Simulation summary

Crystal, Space group, System, Method, Remark, Result
intermetallic Hf₃Mo₂Pd(010) slab, "Cmmm, #65", 6.9 Å thick, r2SCAN+SOC, -, "near-Fermi-level density of states (DOS, window half-width ≈ 0.2 eV) 1.038 states/eV per atom"
Ga₂Al₂Te₃Se₃, "P1, #1", -, DFT-r2SCAN, -, volume per atom 28.4 Å3/atom
Cd₂Zn₂SeTe₃, "Pm, #6", -, DFT-HSE06, -, calculated widest band gap in the vicinity of the Fermi level 1.653 eV; calculated ε(lowest unoccupied) − ε(highest occupied) 1.653 eV
rubidium tin telluride (Rb₂SnTe₅), "Fmmm, #69", "As replacing Te (6-fold site), 1 of 20 replaced", DFT-HSE06, -, calculated widest band gap in the vicinity of the Fermi level 0.768 eV; calculated ε(lowest unoccupied) − ε(highest occupied) 0.768 eV; total magnetic moment per cell 1 μ_B; maximum spin magnetic moment on a single atom 0.357 μ_B
In₂S₂Se, -, "Sb replacing Se in a sheet, doped with 11.1% antimony", MS0, -, maximum spin magnetic moment on a single atom 0.174 μ_B
La2MnNiO6, P21/c, "(010) surface, 10.8 Å film", DFT-HSE06, -, magnetic moment 0.50 Bohr magnetons per atom
hafnium tantalum tungsten carbide (HfTa₂WC₄), "P2/m, #10", -, DFT-r2SCAN, doubtful: the cell and its end members may not have kept one structure, excess enthalpy over a mechanical mixture of R3̄m Ta₃WC₄ and R3̄m Hf₃WC₄ -20.91 meV atom⁻¹
Sc4TeSe, Cmcm, -, DFT-r2SCAN, -, volume per atom 21.1 Å3/atom
cadmium mercury zinc telluride (CdHg₂Zn₃Te₆), "Pm, #6", "neutral Cd-on-Te antisite defect (site 1 of 6), 24-atom supercell, referenced to the pure elements", DFT-r2SCAN, -, formation energy 2.13 eV
Cs₂CaZn₂Se₂S₂, "C2/m, #12", -, DFT-PBEsol, -, aggregate shear-wave velocity VS 2.014 km/s; Debye temperature ΘD from the average sound velocity 221.4 K
intermetallic Sc₃Hf₄Zr₄(110) slab, "Immm, #71", 7.7 Å thick, DFT-r2SCAN, -, work function φ 4.20 eV
La₂Ru₂CGe₂, "C2/m, #12", "S replacing C, 1 of 4 replaced", PET-OMat-S (machine-learned potential), -, substitution energy E_sub -1.33 eV